Calculated properties

At the r²SCAN level, Ti2NbGe in P4/mmm shows a quadrupole coupling size (Nb) of 46.8 MHz, a highest NQR line (Nb) of 7.79 MHz, a field gradient Vzz (Ge) of -3.77 ×10²¹ V/m², a field gradient's asymmetry (Ge) of 0.00, a quadrupole coupling size (Ge) of 17.8 MHz and a highest NQR line (Ge) of 2.97 MHz. At the r²SCAN level, La3Si5 in Cmcm shows a shear modulus of 44.6 GPa, a Young's modulus of 112 GPa, a Poisson ratio of 0.26, a density of 5.11 g/cm³, a hydrostatic bulk modulus of 77.5 GPa and a universal anisotropy index of 0.10. According to r²SCAN+U shifted to the HSE06 gap, Br6 Co7 O12 Te4 in #15 has a refractive index at 589 nm (perpendicular to the bc plane) of 2.01, a refractive index at 589 nm (along b) of 2.06 and a refractive index at 589 nm (along c) of 2.10. At the r²SCAN level, Mn1 Zr3 in #71 shows an energy of formation of 0.04 eV/atom. According to r²SCAN+U+rVV10, FeSnF6·6H2O in #148 has a sizes of spin moments (with spin-orbit coupling, Fe) of 3.52 μB and a net spin moment (with spin-orbit coupling) of 4.00 μB per formula unit. At the r²SCAN level, Gd3MnB7 in Cmcm (remark: metallic, and in good metals electrons carry most of the heat) shows a bulk over shear modulus of 1.18, a longitudinal sound speed of 6.52 km/s, a transverse sound speed of 4.11 km/s, a mean sound speed of 4.53 km/s, a Debye temperature of 593 K and a minimum lattice thermal conductivity of 1.6 W/(m K). According to r²SCAN, NbRhPdAu in I-4m2 has an interband ε2 (3 eV) of 29 and an interband ε2 (5 eV) of 8.4. According to r²SCAN, Ir1 Ni14 Pt1 in #38 has a site moments (Ir) of 0.53 μB and a site moments (Pt) of 0.27 μB.